DFT results

InGaZnO₄ in the amorphous state, O atom (neighbours Ga at 1.84 Å (which has 4 O), Zn at 2.00 Å (4 O), In at 2.09 Å (4 O); 2.84 Å from the defect) at an O vacancy (charge +1; the missing O was bonded to 2 In and 1 Ga; nearest metals In at 1.7 Å, Ga at 1.9 Å, In at 2.3 Å, Ga at 3.7 Å and Ga at 3.7 Å) by LAK on r2SCAN geometries (remark: not checked against measurements; a learned potential made the glass; this form is never the stable one in HSE06) → isotropic component of the ¹⁷O hyperfine tensor -20.0 MHz, principal value of A(¹⁷O) with the smallest magnitude -11.4 MHz, intermediate-magnitude principal value of the ¹⁷O hyperfine tensor -11.7 MHz, principal value of A(¹⁷O) with the largest magnitude -36.9 MHz
amorphous In-Zn-O with In:Zn = 1:2, O atom (neighbours Zn at 1.90 Å (which has 4 O), Zn at 2.06 Å (4 O), In at 2.23 Å (6 O), Zn at 2.26 Å (4 O); H at 2.28 Å; 2.28 Å from the defect) with the most spin in its sphere at interstitial H (charge 0; as H on metal; nearest metals Zn at 1.7 Å, Zn at 1.8 Å, In at 2.8 Å, Zn at 2.9 Å and Zn at 3.3 Å) by LAK on r2SCAN geometries (remark: a learned potential made the glass; the structure isn't a minimum in HSE06; this form is never the stable one in HSE06) → isotropic component of the ¹⁷O hyperfine tensor -60.0 MHz, principal value of A(¹⁷O) with the smallest magnitude -20.0 MHz, intermediate-magnitude principal value of the ¹⁷O hyperfine tensor -21.0 MHz, principal value of A(¹⁷O) with the largest magnitude -139 MHz
a-In–Ga–Zn–O with cation ratio In:Ga:Zn = 1:4:1, O atom (neighbours Ga at 1.88 Å (which has 4 O), Ga at 1.94 Å (4 O), Ga at 2.15 Å (5 O); 2.92 Å from the defect) at an O vacancy (charge +1; the missing O was bonded to 3 In and 1 Ga; nearest metals Ga at 1.9 Å, In at 2.3 Å, In at 2.6 Å, In at 2.6 Å and Ga at 3.2 Å) by HSE06 on r2SCAN geometries (remark: not checked against measurements; a learned potential made the glass; this form is never the stable one in HSE06) → isotropic component of the ¹⁷O hyperfine tensor -61.6 MHz, principal value of A(¹⁷O) with the smallest magnitude -51.7 MHz, intermediate-magnitude principal value of the ¹⁷O hyperfine tensor -51.9 MHz, principal value of A(¹⁷O) with the largest magnitude -81.2 MHz
amorphous In-Ga-O with In:Ga = 1:5, O atom (neighbours Ga at 1.88 Å (which has 4 O), Ga at 1.92 Å (3 O), Ga at 1.96 Å (5 O); 2.39 Å from the defect) at an O vacancy (charge +1; the missing O was bonded to 1 In and 2 Ga; nearest metals Ga at 1.5 Å, Ga at 2.5 Å, In at 2.6 Å, In at 3.4 Å and Ga at 3.6 Å) by r2SCAN (remark: not checked against measurements; a learned potential made the glass; this form is never the stable one in HSE06) → isotropic component of the ¹⁷O hyperfine tensor -82.0 MHz, principal value of A(¹⁷O) with the smallest magnitude -71.0 MHz, intermediate-magnitude principal value of the ¹⁷O hyperfine tensor -72.0 MHz, principal value of A(¹⁷O) with the largest magnitude -103 MHz